- hexagonal Ti (P6_3/mmc, no. 194), Ar interstitial, lowest-energy site, Ar coordinated by 6 Ti, relative to Ar gas: PBEsol on rescaled r2SCAN geometries (remark: not checked against measurements) dissolution energy neglecting zero-point vibrations 5.72 eV, heat of solution with the ZPE correction calculated in r2SCAN 5.77 eV
- WC (P-6m2), Cr on W's site, rich limits set by the pure elements or spontaneous vacancies, ignoring other compounds: PBEsol on r2SCAN geometries (remark: not checked against measurements) solution energy of Cr under W-rich conditions, relative to bulk Cr 0.74 eV, solution energy of Cr under C-rich conditions, relative to bulk Cr 0.25 eV
- VN (P-6m2), Pt on N's site, rich limits set by the pure elements or spontaneous vacancies, ignoring other compounds: PBEsol on r2SCAN geometries (remark: not checked against measurements; may not be converged with the cell's size) solution energy of Pt under V-rich conditions, relative to bulk Pt 7.43 eV, solution energy of Pt under N-rich conditions, relative to bulk Pt 10.19 eV
- orthorhombic SiTi (Pnma, no. 62), substitutional Cr impurity at the Si site: PBEsol on r2SCAN geometries (remark: not checked against measurements) heat of solution of chromium (references: bulk Cr and bulk Si) 2.60 eV
- an extra Ir atom in amorphous Ta2O5, charge +1, Fermi level at mid-gap, mean over cells' lowest sites: r2SCAN+rVV10 on r2SCAN geometries (remark: not checked against measurements; a learned potential made the glass) E_sol vs. bulk Ir 2.24 eV, incorporation energy relative to an isolated Ir atom -5.33 eV
- Ta2AlC (P63/mmc), Os on C's site: optB86b-vdW on r2SCAN geometries (remark: not checked against measurements; the whole cell distorts, so it may depend on the cell's size) solution energy of Os relative to bulk Os and diamond 5.88 eV
- ZrC (Fm-3m), Au on Zr's site, rich limits set by the pure elements or spontaneous vacancies, ignoring other compounds: RPBE on r2SCAN geometries (remark: not checked against measurements) solution energy of Au under Zr-rich conditions, relative to bulk Au 5.82 eV, solution energy of Au under C-rich conditions, relative to bulk Au 4.94 eV
- Nb4N3 (I4/mmm), Pd on Nb's site, the lowest of the inequivalent sites, rich limits set by the pure elements or spontaneous vacancies, ignoring other compounds: DFT (r2SCAN) (remark: not checked against measurements) solution energy of Pd under Nb-rich conditions, relative to bulk Pd 2.37 eV, solution energy of Pd under N-rich conditions, relative to bulk Pd 0.74 eV
- RhSi (Pnma), Ge on Rh's site: RPBE on r2SCAN geometries (remark: not checked against measurements) heat of solution of germanium (references: bulk Ge and bulk Rh) 2.99 eV
- cubic Mo3Si (Pm-3n, no. 223), substitutional Co impurity at the Mo site, chemical-potential range limited by precipitation of the pure elements or by vacancies forming spontaneously, without other compounds as competing phases: optB86b-vdW on r2SCAN geometries (remark: not checked against measurements) solution energy of Co under Mo-rich conditions, relative to bulk Co 1.08 eV, solution energy of Co under Si-rich conditions, relative to bulk Co 0.68 eV
- cubic Ni3Si (Pm-3m, no. 221), substitutional Mo impurity at the Si site: PBEsol on r2SCAN geometries (remark: not checked against measurements) heat of solution of molybdenum (references: bulk Mo and bulk Si) 2.07 eV
- hexagonal Zr (P6_3/mmc, no. 194), Sc substitutional: DFT (r2SCAN) (remark: not checked against measurements) Sc defect formation energy (reference: elemental bulk Sc) -0.16 eV
- interstitial Au in amorphous Si3N4, +3 charge state, Fermi level at the middle of the gap, averaged over supercells using the most stable site in each: DFT (r2SCAN) (remark: not checked against measurements; a learned potential made the glass; charge or spin leaves the guest in some cells; the guest binds to a flaw of the glass in some cells) E_sol vs. bulk Au 6.62 eV, incorporation energy relative to an isolated Au atom 3.19 eV
- cubic Al2Au (Fm-3m, no. 225), substitutional Ga impurity at the Al site, chemical-potential range limited by precipitation of the pure elements or by vacancies forming spontaneously, without other compounds as competing phases: optB86b-vdW on r2SCAN geometries (remark: not checked against measurements) solution energy of Ga under Au-rich conditions, relative to bulk Ga -0.27 eV, solution energy of Ga under Al-rich conditions, relative to bulk Ga 0.39 eV
- TaN (P-62m), Ru on Ta's site, the lowest of the inequivalent sites: DFT (r2SCAN) (remark: not checked against measurements; may not be converged with the cell's size) heat of solution of ruthenium (references: bulk Ru and bulk Ta) 3.31 eV
- cubic AlIr (Pm-3m, no. 221), substitutional Cd impurity at the Al site: PBEsol on r2SCAN geometries (remark: not checked against measurements) heat of solution of cadmium (references: bulk Cd and bulk Al) 2.35 eV
- orthorhombic CMo2 (Pbcn, no. 60), V_C–S complex, S uptake from H2S with H2 evolution, at a site bordered by 6 Mo, counting the cost of creating the vacancy by moving one C to its elemental phase: PBEsol on rescaled r2SCAN geometries (remark: not checked against measurements) dissolution energy neglecting zero-point vibrations 1.99 eV, heat of solution with the ZPE correction calculated in r2SCAN 1.93 eV
- interstitial Ru in amorphous As2Se3, charge 0 e, most stable site in each amorphous cell, cell-averaged: PBEsol on r2SCAN geometries (remark: not checked against measurements; a learned potential made the glass; charge or spin leaves the guest in some cells; the guest binds to a flaw of the glass in some cells; this method may prefer other sites) E_sol vs. bulk Ru -0.29 eV, incorporation energy relative to an isolated Ru atom -8.06 eV
- hexagonal B2Zr (P6/mmm, no. 191), substitutional Si impurity at the Zr site, chemical-potential range limited by precipitation of the pure elements or by vacancies forming spontaneously, without other compounds as competing phases: DFT (r2SCAN) (remark: not checked against measurements; may not be converged with the cell's size) solution energy of Si under Zr-rich conditions, relative to bulk Si 6.35 eV, solution energy of Si under B-rich conditions, relative to bulk Si 3.15 eV
- interstitial V in amorphous Ta50N32O18, optimized from starting points in the largest free-volume pockets, avg. over sites: DFT (r2SCAN) (remark: not checked against measurements; a learned potential made the glass; an estimate, as the glass settled further at some sites) E_sol vs. bulk V -0.08 eV
- Ni2Si (Pnma), Sn on Ni's site, the lowest of the inequivalent sites, rich limits set by the pure elements or spontaneous vacancies, ignoring other compounds: PBEsol on r2SCAN geometries (remark: not checked against measurements) solution energy of Sn under Ni-rich conditions, relative to bulk Sn 3.48 eV, solution energy of Sn under Si-rich conditions, relative to bulk Sn 2.54 eV
- cubic NTi (Fm-3m, no. 225), substitutional Cr impurity at the Ti site: DFT (r2SCAN) (remark: not checked against measurements) heat of solution of chromium (references: bulk Cr and bulk Ti) 2.47 eV
- cubic Nb (Im-3m, no. 229), Zn substitutional: PBEsol on r2SCAN geometries (remark: not checked against measurements) Zn defect formation energy (reference: elemental bulk Zn) 0.03 eV
- TiC (Fm-3m), In on C's site, rich limits set by the pure elements or spontaneous vacancies, ignoring other compounds: RPBE on r2SCAN geometries (remark: not checked against measurements) solution energy of In under Ti-rich conditions, relative to bulk In 5.58 eV, solution energy of In under C-rich conditions, relative to bulk In 6.08 eV
- tetragonal Si2W (I4/mmm, no. 139), substitutional Be impurity at the W site, chemical-potential range limited by precipitation of the pure elements or by vacancies forming spontaneously, without other compounds as competing phases: RPBE on r2SCAN geometries (remark: not checked against measurements; may not be converged with the cell's size) solution energy of Be under W-rich conditions, relative to bulk Be 3.34 eV, solution energy of Be under Si-rich conditions, relative to bulk Be 2.43 eV
- hexagonal NbSi2 (P6_222, no. 180), substitutional Pt impurity at the Si site, chemical-potential range limited by precipitation of the pure elements or by vacancies forming spontaneously, without other compounds as competing phases: DFT (r2SCAN) (remark: not checked against measurements) solution energy of Pt under Nb-rich conditions, relative to bulk Pt 0.04 eV, solution energy of Pt under Si-rich conditions, relative to bulk Pt 0.84 eV
- tetragonal CNTi2 (I4_1/amd, no. 141), substitutional Bi impurity at the C site, chemically ordered alloy: DFT (r2SCAN) (remark: not checked against measurements) solution energy of Bi relative to bulk Bi and diamond 10.60 eV
- CoAl (Pm-3m), interstitial Br, most stable site, Br next to 4 Co and 2 Al, Br taken from HBr with release of H2: RPBE on rescaled r2SCAN geometries (remark: not checked against measurements; run without spin, though r2SCAN would give the crystal moments; the small cell strains the interstitial, raising its energy) dissolution energy neglecting zero-point vibrations 9.95 eV, heat of solution with the ZPE correction calculated in r2SCAN 9.97 eV
- orthorhombic MoN (Pnma, no. 62), V_N–B complex, B uptake from B2H6 with H2 evolution, at a site bordered by 6 Mo, counting the cost of creating the vacancy by moving one N to its elemental phase: PBEsol on rescaled r2SCAN geometries (remark: not checked against measurements; the defect's cell may have distorted, which slightly raises its energy) dissolution energy neglecting zero-point vibrations 1.46 eV, heat of solution with the ZPE correction calculated in r2SCAN 1.15 eV
- cubic AlRu (Pm-3m, no. 221), substitutional Cd impurity at the Al site, chemical-potential range limited by precipitation of the pure elements or by vacancies forming spontaneously, without other compounds as competing phases: optB86b-vdW on r2SCAN geometries (remark: not checked against measurements) solution energy of Cd under Ru-rich conditions, relative to bulk Cd 1.66 eV, solution energy of Cd under Al-rich conditions, relative to bulk Cd 2.91 eV
- hexagonal NNb (P-6m2, no. 187), substitutional Fe impurity at the N site: PBEsol on r2SCAN geometries (remark: not checked against measurements) Fe impurity formation energy, referenced to bulk Fe and N2 8.32 eV
- tetragonal Al3Ru2 (I4/mmm, no. 139), substitutional Pt impurity at the Ru site, chemical-potential range limited by precipitation of the pure elements or by vacancies forming spontaneously, without other compounds as competing phases: RPBE on r2SCAN geometries (remark: not checked against measurements) solution energy of Pt under Ru-rich conditions, relative to bulk Pt -0.84 eV, solution energy of Pt under Al-rich conditions, relative to bulk Pt -2.52 eV